Calculated properties

Calculations on HoCo5Ga (Pnma) with DFT-PBE yield an enthalpy of formation of -0.21 eV atom⁻¹.

Calculations on bismuth tantalum oxide (BiTaO4) (No. 15) with MACE-MPA-0 (machine-learned potential) yield an enthalpy of formation of -2.40 eV atom⁻¹.

Calculations on ZrS2 (P42/nmc) with MACE-MPA-0 (machine-learned potential) (remark: doubtful: it includes the strain energy of another functional's geometry) yield an enthalpy of formation of -1.29 eV atom⁻¹. As measured, ZrS2 (α, P-3m1) has a formation enthalpy of -577.39 kJ/mol (298 K).

With DFT-PBE, we obtain for hafnium tin titanium oxide (HfSnTi2O8) (No. 3) an enthalpy of formation of -2.76 eV atom⁻¹.

With DFT-r2SCAN, we obtain for CdCrSSe (No. 160) (remark: doubtful: it includes the strain energy of another functional's geometry) an enthalpy of formation of -0.67 eV atom⁻¹.

With DFT (LDA), we obtain for GeSiO4 (No. 5) (remark: doubtful: it includes the strain energy of another functional's geometry) an enthalpy of formation of -2.42 eV atom⁻¹.

Calculations on barium strontium titanium oxide (BaSrTi2O6) (No. 225) with rSCAN (remark: doubtful: it includes the strain energy of another functional's geometry) yield an enthalpy of formation of -3.43 eV atom⁻¹.

With DFT-r2SCAN, we obtain for Hf2TiVSe8 (Pm) (remark: doubtful: it includes the strain energy of another functional's geometry) an enthalpy of formation of -1.10 eV atom⁻¹.

With DFT-PBEsol, we obtain for HfSiC2 (No. 186) an enthalpy of formation of -0.03 eV atom⁻¹.

Calculations on BaAl2HfO6 (R32) with optB86b-vdW (remark: doubtful: it includes the strain energy of another functional's geometry) yield an enthalpy of formation of -3.13 eV atom⁻¹.

Calculations on Ca3Ag3P2Bi (No. 174) with r2SCAN+D3(BJ) yield an enthalpy of formation of -0.77 eV atom⁻¹.

With DFT (LDA), we obtain for Mg2Sb2O7 (No. 12) (remark: doubtful: it includes the strain energy of another functional's geometry) an enthalpy of formation of -1.82 eV atom⁻¹.

Calculations on Ni3Pd (P63/mmc) with SCAN (remark: doubtful: it includes the strain energy of another functional's geometry) yield an enthalpy of formation of 0.05 eV atom⁻¹.

Calculations on vanadium tin selenide (VSnSe4) (No. 10) with DFT (LDA) (remark: doubtful: it includes the strain energy of another functional's geometry) yield an enthalpy of formation of -0.48 eV atom⁻¹.

Calculations on delafossite AuAlO2 (No. 166) (initialized in the R-3m phase) with AM05 (remark: doubtful: it includes the strain energy of another functional's geometry) yield an enthalpy of formation of -1.87 eV atom⁻¹.

With DFT-PBEsol, we obtain for Zr2SiN4 (No. 6) an enthalpy of formation of -1.22 eV atom⁻¹.

With optB88-vdW, we obtain for cadmium sulfide (CdS) (No. 187) an enthalpy of formation of -0.54 eV atom⁻¹. Experiment gives CdS (P63mc) a formation enthalpy of -144 kJ/mol (298 K).

With r2SCAN+D4, we obtain for sodium antimonide (NaSb) (No. 194) (atoms initially in the NiAs-type arrangement) (remark: doubtful: it includes the strain energy of another functional's geometry) an enthalpy of formation of 0.13 eV atom⁻¹. In the lab, NaSb (monoclinic, P21/c) shows a formation enthalpy of -15.8 kcal/mol (298 K).

With DFT-PBE, we obtain for Cd3Bi2 intermetallic (No. 224) an enthalpy of formation of 0.16 eV atom⁻¹.

Calculations on BaAl2ZrS6 (I-42m) with SevenNet-l3i5 (machine-learned potential) yield an enthalpy of formation of -1.17 eV atom⁻¹.

Calculations on CaMgOS (No. 160) with DFT-PBE yield an enthalpy of formation of -2.21 eV atom⁻¹.

With DFT-PBEsol, we obtain for MgHgZn2O4 (Cm) an enthalpy of formation of -1.44 eV atom⁻¹.

Calculations on gold chromium selenide (AuCrSe2) (No. 164) with MACE-MPA-0 (machine-learned potential) yield an enthalpy of formation of -0.13 eV atom⁻¹.

Calculations on silver indium aluminum oxide (Ag2InAlO4) (No. 1) with DFT-PBE yield an enthalpy of formation of -1.47 eV atom⁻¹.